Simulation summary

According to transition-state theory on r²SCAN+rVV10, a single Ir adatom on Mo(110) (remark: this method missed its lab check on barriers) has a site-to-site jump frequency per path along the easiest direction at 25 °C of 0.046 s⁻¹, a site-to-site jump frequency per path along the easiest direction at 100 °C of 23 s⁻¹, a site-to-site jump frequency per path along the easiest direction at 250 °C of 27000 s⁻¹ and a site-to-site jump frequency per path along the easiest direction at 400 °C of 1.4e+06 s⁻¹.

According to transition-state theory on PBEsol with r²SCAN+rVV10's prefactor, an isolated Mn adatom on Cu(100) (remark: the same calculation in r2SCAN+rVV10 missed its lab check on barriers) has a site-to-site jump frequency per path along the easiest direction at 25 °C of 11000 s⁻¹, a site-to-site jump frequency per path along the easiest direction at 100 °C of 570000 s⁻¹, a site-to-site jump frequency per path along the easiest direction at 250 °C of 5e+07 s⁻¹ and a site-to-site jump frequency per path along the easiest direction at 400 °C of 5.9e+08 s⁻¹.

At the transition-state theory on PBEsol with r²SCAN+rVV10's prefactor level, a single Mo adatom on W(110) with Mg in a quarter of its top layer (remark: not checked against measurements; the added element's arrangement is assumed) shows a site-to-site jump frequency per path along the easiest direction at 25 °C of 1.7e-27 s⁻¹, a site-to-site jump frequency per path along the easiest direction at 100 °C of 1.8e-19 s⁻¹, a site-to-site jump frequency per path along the easiest direction at 250 °C of 2.6e-10 s⁻¹ and a site-to-site jump frequency per path along the easiest direction at 400 °C of 3.2e-05 s⁻¹.

According to transition-state theory on RPBE with PBEsol's prefactor, a single Cu adatom on Ru(0001) with Bi in a quarter of its top layer (remark: not checked against measurements; the clean slab's structure differs between functionals; the added element's arrangement is assumed) has a site-to-site jump frequency per path along the easiest direction at 25 °C of 3200 s⁻¹, a site-to-site jump frequency per path along the easiest direction at 100 °C of 220000 s⁻¹, a site-to-site jump frequency per path along the easiest direction at 250 °C of 2.7e+07 s⁻¹ and a site-to-site jump frequency per path along the easiest direction at 400 °C of 3.9e+08 s⁻¹.